Simulation summary

Q: What does ωB97X-D3(BJ) give for the gas-phase ligand exchange CrO2Cl2 + SiH(CH3)3 → CrH(O)2Cl + SiCl(CH3)3 (remark: a species has a lower, rearranged form)?
A: The length of the newly formed Cr–H bond in the first product is 1.55 Å, the Mayer bond order of the first product's new chromium–hydrogen bond is 0.83 and the Hirshfeld charge of Cr in the first product is 0.69 e.